DFT results

* aqueous species TeO(C6H5O7)(OH)3²⁻, octahedral, singlet, ligand bound by 1 alcohol O and 1 carboxyl O, protonated at carboxyl O; ligand, in any protonation state: citrate: B3LYP-D4/C-PCM with no outer waters Te–ligand alcohol O bond length 1.998 Å, Te–O coordination distance for the bound carboxyl group 2.114 Å, length of the terminal Te–oxo bond 1.872 Å, shortest bond distance r(Te–OH) 1.968 Å, length of the longest tellurium–hydroxide bond 1.973 Å